First-principles data

Within ωB97M-V//ωB97X-D3(BJ), the gas-phase formation of NbCl3F2 and HCl from NbCl4F and HF by protonolysis (remark: this method missed its lab check on transition metals' reaction enthalpies) is found to have a reaction enthalpy ΔH_r (298 K) of -37.5 kJ mol⁻¹, a Δ_rG(100 °C, 1 bar) of -36.8 kJ mol⁻¹, a Δ_rG(200 °C, 1 bar) of -36.6 kJ mol⁻¹, a Δ_rG(300 °C, 1 bar) of -36.5 kJ mol⁻¹ and a Δ_rG(400 °C, 1 bar) of -36.3 kJ mol⁻¹.
A Si atom (bonded to 1 P at 2.33 Å, 2 Si at 2.37 to 2.39 Å and 1 Ge at 2.41 Å; bonded to the added P; 4.5 Å into the Si0.75Ge0.25 from the Si0.75Ge0.25/SiO2 interface at the channel's upper face) at P on Si's site with added H (charge 0; 1.9 Å into the Si0.75Ge0.25 from the Si0.75Ge0.25/SiO2 interface at the channel's upper face) in a stack of HfO2/SiO2 on Si0.75Ge0.25(001) strained to Si was studied in HSE06 hybrid DFT (remark: one small model of the interface; the alloy is an ordered stand-in), where its silicon partial atomic charge (IAO scheme, ground state) equals 0.12 e.